First-principles data

L12 MnPt3 (Pm-3m); vdW-DF-cx (remark: doubtful: it includes the strain energy of another functional's geometry); ΔHf: -0.30 eV atom⁻¹
LiCuTa2O6 (R3); DFT (PBEsol); ΔHf: -2.42 eV atom⁻¹
Au4In7Sb (Amm2); vdW-DF2 (remark: doubtful: it includes the strain energy of another functional's geometry); ΔHf: 0.13 eV atom⁻¹
CaHF (F-43m); DFT-LDA; ΔHf: -2.47 eV atom⁻¹
Hf3W3Zr2C4 (P3m1); SevenNet-l3i5 (machine-learned potential); ΔHf: -0.22 eV atom⁻¹
CuCd4As3 (P-6m2); DFT (PBE); ΔHf: 0.12 eV atom⁻¹
WMo3Te8 (Pmm2); r2SCAN+rVV10; ΔHf: -0.25 eV atom⁻¹
CdPbTe2 (P3m1); DFT (PBEsol); ΔHf: -0.22 eV atom⁻¹
ErRuNiSi2 (I-4m2); MACE-MPA-0 (machine-learned potential); ΔHf: -0.87 eV atom⁻¹
ordered NbGa0.75Al0.25 (Pmmm); rev-vdW-DF2 (remark: doubtful: it includes the strain energy of another functional's geometry); ΔHf: -0.24 eV atom⁻¹
ordered PbSe0.2Te0.8 (I4/mmm); rev-vdW-DF2; ΔHf: -0.51 eV atom⁻¹
Ba3Mg2ZnB3O9F3 (R3); PBE+D3; ΔHf: -2.83 eV atom⁻¹
Ni3Ag2CuSn2 (Pmm2); LAK (remark: doubtful: it includes the strain energy of another functional's geometry); ΔHf: 0.16 eV atom⁻¹
SnGe5Se6 (Pm); PET-MAD-S 1.6 (machine-learned potential); ΔHf: -0.20 eV atom⁻¹
Mg3Ag (P6_3/mmc); revPBE (remark: doubtful: it includes the strain energy of another functional's geometry); ΔHf: -0.12 eV atom⁻¹
BaCaZr2O6 (Amm2); SevenNet-l3i5 (machine-learned potential); ΔHf: -3.17 eV atom⁻¹